Computed values

With r2SCAN, we obtain for the (010) surface of Ba2ZnSb2 in Ibam an ionization energy of 2.94 eV.
With r2SCAN, we obtain for orthorhombic Ba4PtZn3 intermetallic in No. 25 a volume of 34.0 Å³ per atom.
With r²SCAN+rVV10, we obtain for HgIn2GeAs4 in I-42m (remark: without scattering by electrons; metallic, and in good metals electrons carry most of the heat; the lattice part leaves out scattering by electrons, so may be too high) a lattice thermal conductivity along a at 300 K by the Boltzmann equation in r2SCAN of 3.46 W/(m K), a lattice thermal conductivity along b at 300 K by the Boltzmann equation in r2SCAN of 3.46 W/(m K), a lattice thermal conductivity along c at 300 K by the Boltzmann equation in r2SCAN of 3.31 W/(m K), a mean lattice thermal conductivity with one isotope of each element at 300 K by the Boltzmann equation in r2SCAN of 3.42 W/(m K) and a lattice thermal conductivity in its best direction at 300 K by the Boltzmann equation in r2SCAN of 3.46 W/(m K).
Calculations on zircon-type yttrium arsenate with HSE06 yield a theoretical band gap of 6.10 eV.
Calculations on orthorhombic Li3Ir intermetallic in No. 62 with r2SCAN yield a density of 6.28 g/cm³, an energy above competing phases of 54 meV/atom, a cohesive energy of 3.11 eV/atom and a states at Fermi level of 0.23 per eV per atom.
With r²SCAN+rVV10, we obtain for Pt2SnBi3 in Pm a bulk modulus of 96 GPa.
Calculations on trirutile zinc antimonate with r2SCAN yield a density of 6.60 g/cm³, an energy above competing phases of -117 meV/atom and a cohesive energy of 4.23 eV/atom. In experiments on it, the density is 6.64 g/cm³ (ordonezite).
With Boltzmann equation in r²SCAN, we obtain for 2H delafossite copper aluminum oxide a share of the lattice thermal conductivity that is tunnelling between modes at 300 K by the Boltzmann equation in r2SCAN of 0.34 %, a ratio of the best direction's lattice thermal conductivity to the worst's at 300 K by the Boltzmann equation in r2SCAN of 1.42, a lattice thermal conductivity in its worst direction at 300 K by the Boltzmann equation in r2SCAN of 55.45 W/(m K), a mean width of the phonons, as a share of their frequency, at 300 K by the Boltzmann equation in r2SCAN of 1.42 % and a mean lattice thermal conductivity in r2SCAN at 300 K of 63.1 W/(m K). In experiments on CuAlO2 (delafossite, R-3m), the thermal conductivity is 3.5 W/(m K) (298 K).
Calculations on BaSr4O5 in C2/m with r2SCAN yield a lattice thermal conductivity in its best direction at 300 K by the Boltzmann equation in r2SCAN of 5.01 W/(m K).
Calculations on orthorhombic Fe5Ni intermetallic in No. 65 with r2SCAN yield a largest atomic moment of 3.03 μB, a magnetisation of 2.44 T, a size of the spin polarisation at Fermi level of 48 % and a lead of parallel spins over the best other order of 101 meV per magnetic atom.
With r²SCAN+rVV10, we obtain for low-temperature covellite (copper(II) sulfide) a contrast of the reflectance between polarisations at 633 nm of 26 points.
Calculations on rhombohedral Gd4AsSe3 in No. 166 with r2SCAN yield a magnetic moment of 0.00 μB per atom.
Calculations on monoclinic BiSbTe3 in No. 10 with Boltzmann equation in r²SCAN+rVV10 (remark: relaxed again to a volume 9% larger than its try's) yield a share of the lattice thermal conductivity that is tunnelling between modes at 300 K by the Boltzmann equation in r2SCAN of 10.39 %, a ratio of the best direction's lattice thermal conductivity to the worst's at 300 K by the Boltzmann equation in r2SCAN of 3.56, a lattice thermal conductivity in r2SCAN with dispersion forces at 300 K in the worst direction of 0.525 W/(m K), a mean width of the phonons, as a share of their frequency, in r2SCAN with dispersion forces at 300 K of 2.9 % and a mean lattice thermal conductivity at 300 K by the Boltzmann equation in r2SCAN of 1.39 W/(m K). Measurements on BiSbTe3 (R-3m) find a thermal conductivity of 1 W/(m K) (lattice part, p-type).
Calculations on monoclinic VP2O6 in No. 15 with r²SCAN+U yield a volume of 11.7 Å³ per atom.
Calculations on monoclinic magnesium manganese fluoride MgMnF5 in No. 15 with r²SCAN+U yield a density of 3.41 g/cm³ and an energy above competing phases of 98 meV/atom.
Calculations on ZrTaOs in Imma with r2SCAN yield a density of 13.90 g/cm³, an energy above competing phases of 12 meV/atom, a cohesive energy of 7.71 eV/atom and a states at Fermi level of 0.73 per eV per atom.
With r2SCAN, we obtain for La2Ni2Zn in Immm a magnetic moment of 0.00 μB per atom.
With HSE06, on the structure from r²SCAN+U, we obtain for orthorhombic FeMg3Si2O8 in No. 26 an electronic permittivity of 2.86.
Calculations on monoclinic strontium magnesium gallium nitride SrMg2Ga2N4 in No. 8 with r2SCAN yield a static dielectric constant of 15.9.
With r2SCAN, we obtain for tavorite lithium manganese hydroxyphosphate a bulk modulus of 97 GPa.
With r2SCAN, we obtain for La2Cu2Cd in Cmmm a spread of the superconducting gap over the Fermi surface in r2SCAN, with any correction for spin-orbit coupling of 40 %, a London penetration depth without defects in r2SCAN, with any correction for spin-orbit coupling of 67 nm, a coherence length without defects in r2SCAN, with any correction for spin-orbit coupling of 133 nm, a product of λ and the phonons' mean square energy of 64.1 meV² and a logarithmic mean energy of the phonons that couple in r2SCAN, with any correction for spin-orbit coupling of 7.3 meV.
Calculations on tetragonal gallium tin telluride Ga2SnTe in No. 122 with HSE06 yield a theoretical least direct gap of 0.60 eV.
Calculations on Cu2ZnIn2S5 in Cm with r2SCAN yield a lattice thermal conductivity along a at 300 K by the Boltzmann equation in r2SCAN of 7.79 W/(m K), a lattice thermal conductivity along b at 300 K by the Boltzmann equation in r2SCAN of 8.81 W/(m K), a lattice thermal conductivity along c at 300 K by the Boltzmann equation in r2SCAN of 7.58 W/(m K), a free path beyond which half of the heat is carried at 300 K by the Boltzmann equation in r2SCAN of 199.7 nm, a mean lattice thermal conductivity with one isotope of each element at 300 K by the Boltzmann equation in r2SCAN of 8.12 W/(m K) and a share of the heat-carrying phonons' scattering that is by four-phonon collisions at 300 K by the Boltzmann equation in r2SCAN of 19.2 %.
With r2SCAN, we obtain for Sc6WO12 in R-3 a shear modulus of 83 GPa and a Young's modulus of 217 GPa.